Calculated properties

Compound, Space group, System, Functional, Remark, Result
KNbO₃, Pm3̄m, -, GGA-PBEsol, -, longitudinal speed of sound in a polycrystal 8.592 km/s; transverse speed of sound in a polycrystal 5.039 km/s; elastic Debye temperature 714.7 K
CsRb₂IrO₄, I4̄m2, "N atom occupying an O lattice site, 1 in every 16 substituted", GGA-PBEsol, doubtful, substitution energy 3.02 eV
Ca₂IrSn₈, P4/mmm, "Sr atom occupying a Ca lattice site, 1 in every 8 substituted", mBEEF, -, density of states within about 0.4 eV of the Fermi level 0.381 states/eV per atom
PtIn₆, P4/mmm, -, r²SCAN, -, density of states within about 0.4 eV of the Fermi level 0.445 states/eV per atom
BaSrNi2Zn2Ge4, C222, -, PBEsol+DMFT, -, calculated band gap 0.00 eV
Sr₂Ba₃CdPb₂Te₈, C2/m, -, HSE, -, calculated band gap 0.87 eV
PbAl₂ZrO₆, R3, "neutral Zr antisite on the Pb site, 70-atom host supercell, chemical potentials taken from the elemental phases", GGA-PBEsol, -, defect formation energy -1.27 eV
La₃ScSn₁₂, P4/mmm, "neutral C in an interstitial position, 32-atom host supercell, chemical potentials taken from the elemental phases", AM05, doubtful: it includes the strain energy of another functional's geometry, defect formation energy 2.18 eV